Relaxed structures from a DFT study of these cases:
- a 2-atom Pt cluster on bare rutile TiO2(110)
- a single Pt adatom on bare rutile TiO2(110)
- a 3-atom Pt cluster on bare rutile TiO2(110)
- a 4-atom Pt cluster on bare rutile TiO2(110)
- a 5-atom Pt cluster on bare rutile TiO2(110)
- a 6-atom Pt cluster on bare rutile TiO2(110)

They can include metastable forms and reference structures, such as a clean host or a free molecule. Learned potentials proposed many of the starting structures, and made any amorphous part.

A slab (H12O78Pt3Ti36), relaxed in r2SCAN+rVV10 with the first 54 atoms held:
129
Lattice="10.9719 0 0 3.3121 10.4601 0 0 0 28.6" pbc="T T F"
H 0.693 0.504 2
H 3.074 2.247 2
H 5.455 3.991 2
H 7.836 5.734 2
H 10.216 7.477 2
H 12.597 9.221 2
H 6.2 1.511 2.433
O 2.484 1.582 2.391
O 4.865 3.325 2.391
H 8.581 3.255 2.433
H 10.962 4.998 2.433
O 7.245 5.068 2.391
H 2.371 6.741 2.433
O 9.626 6.812 2.391
H 4.751 8.485 2.433
O 12.007 8.555 2.391
H 7.132 10.228 2.433
O 3.415 10.298 2.391
O 6.676 0.872 3.001
O 9.057 2.615 3.001
O 11.438 4.358 3.001
O 2.846 6.102 3.001
O 5.227 7.845 3.001
O 7.608 9.588 3.001
Ti 0 0 4.27
Ti 5.486 0 4.27
O 9.032 0.152 4.27
O 4.321 1.591 4.27
Ti 2.381 1.743 4.27
Ti 7.867 1.743 4.27
O 11.413 1.895 4.27
O 6.701 3.335 4.27
Ti 4.761 3.487 4.27
Ti 10.247 3.487 4.27
O 2.821 3.639 4.27
O 9.082 5.078 4.27
Ti 1.656 5.23 4.27
Ti 7.142 5.23 4.27
O 5.202 5.382 4.27
O 11.463 6.822 4.27
Ti 4.037 6.973 4.27
Ti 9.523 6.973 4.27
O 7.583 7.125 4.27
O 2.871 8.565 4.27
Ti 6.417 8.717 4.27
Ti 11.903 8.717 4.27
O 9.964 8.869 4.27
O 5.252 10.308 4.27
O 6.676 0.872 5.538
O 9.057 2.615 5.538
O 11.438 4.358 5.538
O 2.846 6.102 5.538
O 5.227 7.845 5.538
O 7.608 9.588 5.538
O 2.391 1.722 6.297
O 4.782 3.475 6.298
O 7.162 5.219 6.298
O 9.555 6.969 6.297
O 11.944 8.714 6.315
O 3.318 10.43 6.315
Ti 3.606 2.533 7.432
Ti 8.416 6.056 7.432
Ti 1.179 0.794 7.474
O 4.737 1.024 7.54
O 7.116 2.775 7.542
O 2.425 4.169 7.533
Ti 6.013 4.291 7.455
O 9.51 4.525 7.541
O 4.82 5.923 7.532
O 7.197 7.673 7.531
Ti 10.82 7.822 7.475
O 9.569 9.417 7.544
O 8.636 0.708 7.576
Ti 6.729 0.806 7.633
O 11.02 2.442 7.561
O 11.891 6.249 7.574
Ti 5.286 7.793 7.633
O 3.297 7.986 7.591
Ti 13.161 9.51 7.603
O 5.68 9.736 7.558
Ti 9.098 2.577 7.679
Ti 11.485 4.321 7.683
Ti 2.903 6.031 7.677
Ti 7.635 9.55 7.66
O 0.043 0.004 8.845
O 2.42 1.742 8.834
O 4.777 3.48 8.841
O 7.158 5.222 8.841
O 9.513 6.962 8.832
O 11.894 8.694 8.845
O 6.656 0.885 9.508
O 9.048 2.689 9.517
O 11.461 4.337 9.544
O 2.905 5.986 9.522
O 5.293 7.791 9.512
O 7.631 9.569 9.53
Ti 2.415 1.751 10.613
Ti 4.775 3.471 10.623
Ti 7.163 5.223 10.623
Ti 9.525 6.94 10.612
O 9.046 0.18 10.68
O 2.895 8.506 10.677
Ti 0.079 0.017 10.764
Ti 11.86 8.675 10.765
Ti 7.798 1.747 10.909
O 11.495 1.882 10.878
O 11.418 6.803 10.866
Ti 4.133 6.936 10.912
O 4.321 1.627 10.958
O 6.694 3.37 10.976
Ti 10.26 3.473 11.009
O 2.885 3.605 11.003
O 9.055 5.081 10.992
Ti 1.673 5.211 11.008
O 5.248 5.316 10.99
O 7.621 7.06 10.968
Ti 6.456 8.701 10.989
O 9.972 8.791 10.967
O 5.282 10.355 10.957
Ti 8.787 10.443 10.988
O 6.694 0.86 12.039
O 5.242 7.83 12.041
O 9.145 2.443 12.091
O 11.453 4.345 12.076
O 2.791 6.244 12.094
O 7.624 9.576 12.073
Pt 9.504 0.286 12.768
Pt 13.403 8.394 12.766
Pt 13.106 9.567 14.918

A slab (H12O78Pt3Ti36), relaxed in r2SCAN+rVV10 with the first 54 atoms held:
129
Lattice="10.9719 0 0 3.3121 10.4601 0 0 0 28.6" pbc="T T F"
H 0.693 0.504 2
H 3.074 2.247 2
H 5.455 3.991 2
H 7.836 5.734 2
H 10.216 7.477 2
H 12.597 9.221 2
H 6.2 1.511 2.433
O 2.484 1.582 2.391
O 4.865 3.325 2.391
H 8.581 3.255 2.433
H 10.962 4.998 2.433
O 7.245 5.068 2.391
H 2.371 6.741 2.433
O 9.626 6.812 2.391
H 4.751 8.485 2.433
O 12.007 8.555 2.391
H 7.132 10.228 2.433
O 3.415 10.298 2.391
O 6.676 0.872 3.001
O 9.057 2.615 3.001
O 11.438 4.358 3.001
O 2.846 6.102 3.001
O 5.227 7.845 3.001
O 7.608 9.588 3.001
Ti 0 0 4.27
Ti 5.486 0 4.27
O 9.032 0.152 4.27
O 4.321 1.591 4.27
Ti 2.381 1.743 4.27
Ti 7.867 1.743 4.27
O 11.413 1.895 4.27
O 6.701 3.335 4.27
Ti 4.761 3.487 4.27
Ti 10.247 3.487 4.27
O 2.821 3.639 4.27
O 9.082 5.078 4.27
Ti 1.656 5.23 4.27
Ti 7.142 5.23 4.27
O 5.202 5.382 4.27
O 11.463 6.822 4.27
Ti 4.037 6.973 4.27
Ti 9.523 6.973 4.27
O 7.583 7.125 4.27
O 2.871 8.565 4.27
Ti 6.417 8.717 4.27
Ti 11.903 8.717 4.27
O 9.964 8.869 4.27
O 5.252 10.308 4.27
O 6.676 0.872 5.538
O 9.057 2.615 5.538
O 11.438 4.358 5.538
O 2.846 6.102 5.538
O 5.227 7.845 5.538
O 7.608 9.588 5.538
O 2.404 1.728 6.301
O 4.783 3.473 6.302
O 7.168 5.212 6.292
O 9.574 6.983 6.308
O 11.904 8.679 6.305
O 3.336 10.447 6.29
Ti 1.188 0.837 7.441
Ti 6.006 4.364 7.445
O 8.632 0.71 7.523
O 4.738 1.031 7.544
O 11.02 2.434 7.536
Ti 3.593 2.605 7.458
O 2.433 4.178 7.531
O 4.813 5.928 7.525
Ti 8.415 6.135 7.462
O 7.183 7.676 7.525
Ti 13.058 9.536 7.462
O 5.66 9.736 7.546
Ti 6.691 0.868 7.633
O 7.127 2.783 7.556
O 9.503 4.499 7.562
Ti 2.864 6.086 7.638
O 11.895 6.252 7.601
Ti 5.246 7.821 7.628
Ti 10.735 7.849 7.632
O 3.307 7.989 7.558
O 9.568 9.427 7.577
Ti 9.082 2.597 7.651
Ti 11.454 4.341 7.673
Ti 7.613 9.577 7.669
O 2.401 1.729 8.846
O 4.771 3.475 8.849
O 7.113 5.249 8.832
O 9.497 6.924 8.819
O 11.975 8.775 8.813
O 3.347 10.455 8.834
O 6.671 0.922 9.513
O 9.091 2.559 9.539
O 11.485 4.275 9.527
O 2.924 6.025 9.526
O 5.276 7.811 9.542
O 7.56 9.589 9.517
O 10.014 8.86 10.546
Ti 2.41 1.71 10.63
Ti 4.772 3.473 10.634
Ti 7.135 5.209 10.617
O 11.584 6.87 10.583
Ti 3.339 10.413 10.616
O 9.039 5.014 10.793
Ti 9.691 6.806 10.768
Ti 11.841 8.774 10.79
Ti 1.73 5.221 10.911
O 2.895 8.601 10.944
Ti 8.857 10.458 10.894
O 9.127 0.147 10.952
O 4.317 1.586 10.979
Ti 7.885 1.752 10.984
O 11.485 1.843 11.001
O 6.675 3.341 10.982
Ti 10.264 3.406 10.974
O 2.854 3.568 10.996
O 5.215 5.303 10.983
Ti 4.035 6.969 10.997
Ti 6.367 8.673 10.951
O 5.271 10.323 10.994
O 7.563 7.004 11.106
O 6.746 0.739 12.04
O 9.065 2.613 12.076
O 11.358 4.46 12.116
O 2.818 6.096 12.061
O 5.224 7.838 12.078
O 7.733 9.444 12.085
Pt 8.858 7.833 12.792
Pt 10.764 6.209 13.112
Pt 11.078 8.651 13.434

A slab (H12O78Pt3Ti36), relaxed in r2SCAN+rVV10 with the first 54 atoms held:
129
Lattice="10.9719 0 0 3.3121 10.4601 0 0 0 28.6" pbc="T T F"
H 0.693 0.504 2
H 3.074 2.247 2
H 5.455 3.991 2
H 7.836 5.734 2
H 10.216 7.477 2
H 12.597 9.221 2
H 6.2 1.511 2.433
O 2.484 1.582 2.391
O 4.865 3.325 2.391
H 8.581 3.255 2.433
H 10.962 4.998 2.433
O 7.245 5.068 2.391
H 2.371 6.741 2.433
O 9.626 6.812 2.391
H 4.751 8.485 2.433
O 12.007 8.555 2.391
H 7.132 10.228 2.433
O 3.415 10.298 2.391
O 6.676 0.872 3.001
O 9.057 2.615 3.001
O 11.438 4.358 3.001
O 2.846 6.102 3.001
O 5.227 7.845 3.001
O 7.608 9.588 3.001
Ti 0 0 4.27
Ti 5.486 0 4.27
O 9.032 0.152 4.27
O 4.321 1.591 4.27
Ti 2.381 1.743 4.27
Ti 7.867 1.743 4.27
O 11.413 1.895 4.27
O 6.701 3.335 4.27
Ti 4.761 3.487 4.27
Ti 10.247 3.487 4.27
O 2.821 3.639 4.27
O 9.082 5.078 4.27
Ti 1.656 5.23 4.27
Ti 7.142 5.23 4.27
O 5.202 5.382 4.27
O 11.463 6.822 4.27
Ti 4.037 6.973 4.27
Ti 9.523 6.973 4.27
O 7.583 7.125 4.27
O 2.871 8.565 4.27
Ti 6.417 8.717 4.27
Ti 11.903 8.717 4.27
O 9.964 8.869 4.27
O 5.252 10.308 4.27
O 6.676 0.872 5.538
O 9.057 2.615 5.538
O 11.438 4.358 5.538
O 2.846 6.102 5.538
O 5.227 7.845 5.538
O 7.608 9.588 5.538
O 2.395 1.72 6.292
O 4.804 3.481 6.292
O 7.163 5.215 6.316
O 9.537 6.945 6.301
O 11.93 8.701 6.299
O 3.335 10.442 6.308
Ti 3.622 2.626 7.406
Ti 10.703 7.807 7.422
O 8.644 0.687 7.531
Ti 1.221 0.859 7.467
O 11.029 2.434 7.534
O 2.432 4.186 7.523
O 7.191 7.677 7.547
O 9.573 9.413 7.525
Ti 13.106 9.571 7.466
O 4.746 1.021 7.557
O 7.124 2.757 7.584
Ti 6.017 4.379 7.556
O 9.518 4.509 7.583
O 4.805 5.929 7.559
Ti 8.309 6.046 7.556
O 11.883 6.253 7.568
O 3.291 7.999 7.559
Ti 7.634 9.567 7.638
O 5.678 9.748 7.559
Ti 6.693 0.86 7.651
Ti 9.083 2.592 7.684
Ti 11.462 4.341 7.652
Ti 2.866 6.091 7.657
Ti 5.246 7.835 7.684
O 2.385 1.735 8.836
O 4.724 3.466 8.793
O 7.164 5.225 8.847
O 9.539 7.019 8.825
O 11.927 8.715 8.848
O 3.327 10.45 8.85
O 6.732 0.807 9.529
O 9.118 2.538 9.527
O 11.499 4.309 9.529
O 2.868 6.097 9.536
O 5.242 7.858 9.532
O 7.636 9.561 9.529
Ti 2.4 1.734 10.622
Ti 4.755 3.466 10.59
Ti 9.562 6.952 10.616
Ti 11.931 8.692 10.634
Ti 3.338 10.437 10.641
O 6.629 3.233 10.733
O 9.165 5.114 10.755
O 5.199 5.275 10.825
O 4.288 1.584 10.925
Ti 7.192 5.058 10.916
Ti 6.474 8.777 10.949
O 9.101 0.104 11.01
Ti 7.882 1.674 10.954
O 11.444 1.829 11
Ti 10.326 3.497 10.958
O 2.84 3.565 10.963
Ti 1.696 5.219 10.999
O 11.481 6.849 10.952
Ti 4.06 6.927 10.971
O 7.685 7.128 10.99
O 2.898 8.583 10.984
O 10.05 8.832 10.974
O 5.24 10.32 10.979
Ti 8.837 10.446 10.997
O 6.704 0.876 12.07
O 8.981 2.761 12.1
O 11.452 4.36 12.068
O 2.904 6.076 12.069
O 5.372 7.728 12.107
O 7.632 9.593 12.071
Pt 6.871 6.415 12.888
Pt 7.88 4.138 13.239
Pt 6.1 5.017 14.69

A slab (H12O78Pt3Ti36), relaxed in PBEsol with the first 54 atoms held:
129
Lattice="10.9719 0 0 3.3121 10.4601 0 0 0 28.6" pbc="T T F"
H 0.693 0.504 2
H 3.074 2.247 2
H 5.455 3.991 2
H 7.836 5.734 2
H 10.216 7.477 2
H 12.597 9.221 2
H 6.2 1.511 2.433
O 2.484 1.582 2.391
O 4.865 3.325 2.391
H 8.581 3.255 2.433
H 10.962 4.998 2.433
O 7.245 5.068 2.391
H 2.371 6.741 2.433
O 9.626 6.812 2.391
H 4.751 8.485 2.433
O 12.007 8.555 2.391
H 7.132 10.228 2.433
O 3.415 10.298 2.391
O 6.676 0.872 3.001
O 9.057 2.615 3.001
O 11.438 4.358 3.001
O 2.846 6.102 3.001
O 5.227 7.845 3.001
O 7.608 9.588 3.001
Ti 0 0 4.27
Ti 5.486 0 4.27
O 9.032 0.152 4.27
O 4.321 1.591 4.27
Ti 2.381 1.743 4.27
Ti 7.867 1.743 4.27
O 11.413 1.895 4.27
O 6.701 3.335 4.27
Ti 4.761 3.487 4.27
Ti 10.247 3.487 4.27
O 2.821 3.639 4.27
O 9.082 5.078 4.27
Ti 1.656 5.23 4.27
Ti 7.142 5.23 4.27
O 5.202 5.382 4.27
O 11.463 6.822 4.27
Ti 4.037 6.973 4.27
Ti 9.523 6.973 4.27
O 7.583 7.125 4.27
O 2.871 8.565 4.27
Ti 6.417 8.717 4.27
Ti 11.903 8.717 4.27
O 9.964 8.869 4.27
O 5.252 10.308 4.27
O 6.676 0.872 5.538
O 9.057 2.615 5.538
O 11.438 4.358 5.538
O 2.846 6.102 5.538
O 5.227 7.845 5.538
O 7.608 9.588 5.538
O 2.405 1.729 6.306
O 4.785 3.475 6.309
O 7.166 5.208 6.295
O 9.581 6.985 6.305
O 11.905 8.672 6.308
O 3.339 10.451 6.293
Ti 1.204 0.811 7.442
Ti 8.43 6.121 7.438
O 8.633 0.71 7.517
O 4.741 1.027 7.545
O 11.022 2.434 7.542
Ti 3.608 2.586 7.458
O 2.433 4.178 7.534
Ti 6.026 4.339 7.459
O 4.812 5.926 7.528
O 7.186 7.674 7.517
Ti 13.07 9.512 7.467
O 5.663 9.73 7.548
Ti 6.704 0.849 7.628
Ti 9.101 2.581 7.647
O 7.131 2.779 7.561
O 9.504 4.493 7.561
Ti 2.876 6.067 7.645
O 11.898 6.25 7.606
Ti 5.257 7.798 7.623
O 3.316 7.985 7.563
O 9.569 9.425 7.579
Ti 11.463 4.329 7.68
Ti 10.763 7.838 7.65
Ti 7.623 9.562 7.675
O 7.107 5.257 8.838
O 9.494 6.915 8.809
O 11.981 8.784 8.81
O 3.351 10.456 8.836
O 2.405 1.728 8.851
O 4.769 3.473 8.855
O 6.674 0.918 9.512
O 9.094 2.546 9.542
O 11.485 4.28 9.535
O 2.922 6.019 9.532
O 5.295 7.799 9.547
O 7.556 9.582 9.518
O 10.016 8.85 10.519
Ti 2.414 1.708 10.633
Ti 4.767 3.474 10.639
Ti 7.133 5.206 10.623
O 11.602 6.88 10.561
Ti 3.347 10.403 10.616
Ti 9.732 6.776 10.725
O 9.039 5.002 10.778
Ti 11.829 8.8 10.84
Ti 1.724 5.225 10.93
O 2.896 8.598 10.943
Ti 8.865 10.455 10.887
O 9.142 0.152 10.969
O 4.322 1.579 10.987
Ti 7.882 1.758 10.979
O 11.49 1.84 11.005
O 6.676 3.34 10.991
Ti 10.263 3.39 10.969
O 2.854 3.564 11.009
O 5.211 5.295 10.992
Ti 4.03 6.966 10.992
Ti 6.36 8.665 10.955
O 5.277 10.319 11.01
O 7.559 6.984 11.175
O 6.756 0.723 12.033
O 9.06 2.614 12.074
O 11.348 4.446 12.132
O 2.827 6.09 12.066
O 5.211 7.839 12.077
O 7.754 9.414 12.081
Pt 8.874 7.802 12.725
Pt 10.798 6.192 13.075
Pt 11.092 8.643 13.381

A slab (H12O78Pt3Ti36), relaxed in rev-vdW-DF2 with the first 54 atoms held:
129
Lattice="10.9719 0 0 3.3121 10.4601 0 0 0 28.6" pbc="T T F"
H 0.693 0.504 2
H 3.074 2.247 2
H 5.455 3.991 2
H 7.836 5.734 2
H 10.216 7.477 2
H 12.597 9.221 2
H 6.2 1.511 2.433
O 2.484 1.582 2.391
O 4.865 3.325 2.391
H 8.581 3.255 2.433
H 10.962 4.998 2.433
O 7.245 5.068 2.391
H 2.371 6.741 2.433
O 9.626 6.812 2.391
H 4.751 8.485 2.433
O 12.007 8.555 2.391
H 7.132 10.228 2.433
O 3.415 10.298 2.391
O 6.676 0.872 3.001
O 9.057 2.615 3.001
O 11.438 4.358 3.001
O 2.846 6.102 3.001
O 5.227 7.845 3.001
O 7.608 9.588 3.001
Ti 0 0 4.27
Ti 5.486 0 4.27
O 9.032 0.152 4.27
O 4.321 1.591 4.27
Ti 2.381 1.743 4.27
Ti 7.867 1.743 4.27
O 11.413 1.895 4.27
O 6.701 3.335 4.27
Ti 4.761 3.487 4.27
Ti 10.247 3.487 4.27
O 2.821 3.639 4.27
O 9.082 5.078 4.27
Ti 1.656 5.23 4.27
Ti 7.142 5.23 4.27
O 5.202 5.382 4.27
O 11.463 6.822 4.27
Ti 4.037 6.973 4.27
Ti 9.523 6.973 4.27
O 7.583 7.125 4.27
O 2.871 8.565 4.27
Ti 6.417 8.717 4.27
Ti 11.903 8.717 4.27
O 9.964 8.869 4.27
O 5.252 10.308 4.27
O 6.676 0.872 5.538
O 9.057 2.615 5.538
O 11.438 4.358 5.538
O 2.846 6.102 5.538
O 5.227 7.845 5.538
O 7.608 9.588 5.538
O 2.404 1.729 6.318
O 4.784 3.473 6.32
O 7.168 5.212 6.308
O 9.576 6.987 6.324
O 11.903 8.678 6.325
O 3.334 10.448 6.307
O 8.634 0.709 7.543
Ti 1.183 0.836 7.459
Ti 3.588 2.611 7.481
Ti 6.004 4.371 7.47
O 4.813 5.925 7.548
Ti 8.422 6.135 7.475
O 7.185 7.674 7.543
Ti 13.051 9.533 7.495
O 4.741 1.028 7.567
O 11.023 2.432 7.56
O 7.13 2.78 7.583
O 2.435 4.177 7.553
O 9.505 4.496 7.586
O 11.897 6.249 7.626
O 3.312 7.987 7.586
O 9.569 9.424 7.601
O 5.663 9.73 7.57
Ti 6.686 0.873 7.658
Ti 9.082 2.592 7.681
Ti 11.452 4.342 7.709
Ti 2.862 6.09 7.674
Ti 5.252 7.823 7.652
Ti 10.74 7.856 7.668
Ti 7.615 9.578 7.702
O 2.403 1.729 8.885
O 4.769 3.476 8.888
O 7.109 5.255 8.871
O 9.495 6.92 8.855
O 11.973 8.779 8.854
O 3.351 10.457 8.871
O 6.673 0.92 9.552
O 9.093 2.554 9.579
O 11.488 4.279 9.569
O 2.92 6.022 9.568
O 5.286 7.806 9.585
O 7.558 9.586 9.556
O 11.593 6.875 10.636
O 10.005 8.85 10.591
Ti 2.412 1.708 10.674
Ti 4.77 3.475 10.679
Ti 7.138 5.209 10.661
Ti 3.347 10.407 10.658
O 9.044 5.01 10.832
Ti 9.709 6.801 10.802
Ti 5.545 0.001 10.942
Ti 11.835 8.79 10.883
O 9.135 0.155 11.011
O 4.321 1.583 11.035
Ti 7.882 1.755 11.034
O 6.678 3.342 11.037
Ti 10.264 3.397 11.025
Ti 1.731 5.22 10.976
O 5.214 5.304 11.038
Ti 4.037 6.967 11.05
O 2.893 8.596 10.995
Ti 6.369 8.667 11.003
O 11.487 1.841 11.054
O 2.853 3.568 11.057
O 5.277 10.319 11.054
O 7.569 7.001 11.19
O 6.751 0.732 12.099
O 9.061 2.617 12.14
O 2.827 6.091 12.128
O 5.221 7.84 12.143
O 7.744 9.436 12.147
O 11.359 4.444 12.187
Pt 8.867 7.817 12.854
Pt 10.787 6.184 13.186
Pt 11.114 8.651 13.486

A slab (H12O78Pt3Ti36), relaxed in PBEsol with the first 54 atoms held:
129
Lattice="10.9719 0 0 3.3121 10.4601 0 0 0 28.6" pbc="T T F"
H 0.693 0.504 2
H 3.074 2.247 2
H 5.455 3.991 2
H 7.836 5.734 2
H 10.216 7.477 2
H 12.597 9.221 2
H 6.2 1.511 2.433
O 2.484 1.582 2.391
O 4.865 3.325 2.391
H 8.581 3.255 2.433
H 10.962 4.998 2.433
O 7.245 5.068 2.391
H 2.371 6.741 2.433
O 9.626 6.812 2.391
H 4.751 8.485 2.433
O 12.007 8.555 2.391
H 7.132 10.228 2.433
O 3.415 10.298 2.391
O 6.676 0.872 3.001
O 9.057 2.615 3.001
O 11.438 4.358 3.001
O 2.846 6.102 3.001
O 5.227 7.845 3.001
O 7.608 9.588 3.001
Ti 0 0 4.27
Ti 5.486 0 4.27
O 9.032 0.152 4.27
O 4.321 1.591 4.27
Ti 2.381 1.743 4.27
Ti 7.867 1.743 4.27
O 11.413 1.895 4.27
O 6.701 3.335 4.27
Ti 4.761 3.487 4.27
Ti 10.247 3.487 4.27
O 2.821 3.639 4.27
O 9.082 5.078 4.27
Ti 1.656 5.23 4.27
Ti 7.142 5.23 4.27
O 5.202 5.382 4.27
O 11.463 6.822 4.27
Ti 4.037 6.973 4.27
Ti 9.523 6.973 4.27
O 7.583 7.125 4.27
O 2.871 8.565 4.27
Ti 6.417 8.717 4.27
Ti 11.903 8.717 4.27
O 9.964 8.869 4.27
O 5.252 10.308 4.27
O 6.676 0.872 5.538
O 9.057 2.615 5.538
O 11.438 4.358 5.538
O 2.846 6.102 5.538
O 5.227 7.845 5.538
O 7.608 9.588 5.538
O 2.395 1.719 6.295
O 4.811 3.48 6.293
O 7.164 5.212 6.319
O 9.538 6.941 6.304
O 11.931 8.702 6.303
O 3.336 10.442 6.313
Ti 3.644 2.604 7.404
Ti 10.721 7.784 7.422
O 8.644 0.687 7.533
Ti 1.24 0.837 7.471
O 11.03 2.435 7.536
O 2.432 4.186 7.521
O 7.191 7.677 7.547
O 9.573 9.413 7.527
Ti 13.125 9.549 7.469
O 4.748 1.019 7.558
O 7.125 2.755 7.588
Ti 6.037 4.358 7.562
O 9.521 4.507 7.585
O 4.807 5.929 7.56
Ti 8.327 6.024 7.554
O 11.886 6.252 7.57
O 3.293 7.996 7.559
Ti 7.648 9.549 7.639
O 5.68 9.745 7.559
Ti 6.708 0.842 7.651
Ti 9.098 2.573 7.69
Ti 11.475 4.322 7.652
Ti 2.88 6.072 7.657
Ti 5.258 7.818 7.69
O 2.385 1.733 8.839
O 4.717 3.468 8.792
O 7.172 5.22 8.848
O 9.54 7.025 8.824
O 11.93 8.714 8.851
O 3.329 10.449 8.855
O 6.733 0.809 9.531
O 9.121 2.535 9.532
O 11.502 4.304 9.53
O 2.877 6.087 9.537
O 5.241 7.859 9.535
O 7.635 9.553 9.53
Ti 2.4 1.734 10.625
Ti 4.754 3.466 10.587
Ti 9.566 6.955 10.613
Ti 11.935 8.691 10.636
Ti 3.34 10.436 10.646
O 6.622 3.224 10.747
O 9.175 5.118 10.741
O 5.205 5.266 10.841
O 4.287 1.58 10.928
Ti 7.201 5.042 10.909
O 9.104 0.104 11.023
Ti 7.884 1.67 10.956
O 11.442 1.827 11.012
Ti 10.331 3.502 10.957
O 2.839 3.561 10.971
Ti 1.7 5.219 10.994
O 11.484 6.849 10.955
Ti 4.062 6.926 10.971
O 7.681 7.12 10.99
O 2.901 8.582 10.995
Ti 6.479 8.782 10.954
O 10.056 8.834 10.978
O 5.24 10.317 10.994
Ti 8.84 10.448 10.992
O 6.707 0.868 12.068
O 8.962 2.784 12.102
O 11.46 4.359 12.065
O 2.903 6.078 12.066
O 5.391 7.7 12.109
O 7.638 9.595 12.071
Pt 6.909 6.439 12.866
Pt 7.93 4.168 13.232
Pt 6.272 5.127 14.779

A slab (H12O78Pt3Ti36), relaxed in rev-vdW-DF2 with the first 54 atoms held:
129
Lattice="10.9719 0 0 3.3121 10.4601 0 0 0 28.6" pbc="T T F"
H 0.693 0.504 2
H 3.074 2.247 2
H 5.455 3.991 2
H 7.836 5.734 2
H 10.216 7.477 2
H 12.597 9.221 2
H 6.2 1.511 2.433
O 2.484 1.582 2.391
O 4.865 3.325 2.391
H 8.581 3.255 2.433
H 10.962 4.998 2.433
O 7.245 5.068 2.391
H 2.371 6.741 2.433
O 9.626 6.812 2.391
H 4.751 8.485 2.433
O 12.007 8.555 2.391
H 7.132 10.228 2.433
O 3.415 10.298 2.391
O 6.676 0.872 3.001
O 9.057 2.615 3.001
O 11.438 4.358 3.001
O 2.846 6.102 3.001
O 5.227 7.845 3.001
O 7.608 9.588 3.001
Ti 0 0 4.27
Ti 5.486 0 4.27
O 9.032 0.152 4.27
O 4.321 1.591 4.27
Ti 2.381 1.743 4.27
Ti 7.867 1.743 4.27
O 11.413 1.895 4.27
O 6.701 3.335 4.27
Ti 4.761 3.487 4.27
Ti 10.247 3.487 4.27
O 2.821 3.639 4.27
O 9.082 5.078 4.27
Ti 1.656 5.23 4.27
Ti 7.142 5.23 4.27
O 5.202 5.382 4.27
O 11.463 6.822 4.27
Ti 4.037 6.973 4.27
Ti 9.523 6.973 4.27
O 7.583 7.125 4.27
O 2.871 8.565 4.27
Ti 6.417 8.717 4.27
Ti 11.903 8.717 4.27
O 9.964 8.869 4.27
O 5.252 10.308 4.27
O 6.676 0.872 5.538
O 9.057 2.615 5.538
O 11.438 4.358 5.538
O 2.846 6.102 5.538
O 5.227 7.845 5.538
O 7.608 9.588 5.538
O 2.399 1.716 6.308
O 4.811 3.477 6.308
O 7.167 5.21 6.335
O 9.539 6.938 6.318
O 11.934 8.698 6.316
O 3.338 10.438 6.326
Ti 3.641 2.611 7.424
Ti 10.718 7.787 7.442
Ti 1.237 0.844 7.49
O 2.433 4.183 7.542
O 9.574 9.411 7.545
Ti 13.126 9.548 7.49
O 8.645 0.685 7.551
O 4.749 1.019 7.587
O 11.031 2.434 7.555
O 7.125 2.754 7.615
Ti 6.042 4.356 7.587
O 9.521 4.506 7.614
O 4.806 5.928 7.579
Ti 8.319 6.033 7.579
O 11.885 6.251 7.598
O 7.194 7.675 7.565
O 3.294 7.996 7.587
O 5.68 9.744 7.586
Ti 6.711 0.838 7.682
Ti 9.098 2.576 7.719
Ti 11.47 4.329 7.683
Ti 2.883 6.069 7.693
Ti 5.258 7.816 7.72
Ti 7.642 9.558 7.666
O 4.72 3.471 8.828
O 2.385 1.734 8.875
O 7.167 5.223 8.887
O 9.538 7.023 8.861
O 11.929 8.715 8.887
O 3.328 10.45 8.889
O 6.74 0.795 9.571
O 9.126 2.527 9.568
O 11.508 4.298 9.572
O 2.878 6.082 9.578
O 5.251 7.848 9.574
O 7.641 9.545 9.57
Ti 4.762 3.463 10.63
Ti 2.405 1.729 10.667
Ti 9.567 6.95 10.657
Ti 11.937 8.686 10.678
Ti 3.343 10.432 10.687
O 6.636 3.221 10.784
O 9.171 5.105 10.798
O 5.211 5.269 10.889
O 4.298 1.575 10.969
Ti 7.891 1.665 11.008
Ti 10.337 3.493 11.01
O 2.845 3.558 11.027
Ti 7.205 5.047 10.978
O 11.487 6.839 11
Ti 4.068 6.926 11.032
O 2.905 8.574 11.037
Ti 6.485 8.774 11.002
O 10.055 8.827 11.034
O 5.245 10.31 11.036
O 9.106 0.098 11.075
O 11.447 1.823 11.063
Ti 1.705 5.213 11.055
O 7.686 7.114 11.059
Ti 8.846 10.443 11.052
O 6.709 0.872 12.136
O 11.458 4.357 12.134
O 2.91 6.072 12.137
O 7.638 9.59 12.137
O 8.98 2.763 12.164
O 5.381 7.714 12.176
Pt 6.897 6.422 12.972
Pt 7.899 4.124 13.324
Pt 6.175 5.06 14.843
